Simulation summary

Calculations on MoNiCu2 (P4mm, no. 99) with r²SCAN yield a cell volume per atom of 12 Å³ per atom.

Calculations on MgIrZn2 (I4/mmm) with r²SCAN yield a lattice constant a of 3.806 Å, a lattice constant c of 7.897 Å, a density ρ of 10.09 g/cm3, a mean nearest-neighbour distance of 2.691 Å and a minimum interatomic distance of 2.691 Å.

With r2SCAN+rVV10, we obtain for Sc3NiCu2 (Cmmm) a ΔH_f of -0.3 eV atom⁻¹.

Calculations on the (001) surface plane of V4AlSe8 (F-43m, no. 216) (10.1 Å thick) with PBEsol yield a work function of 5.1 eV.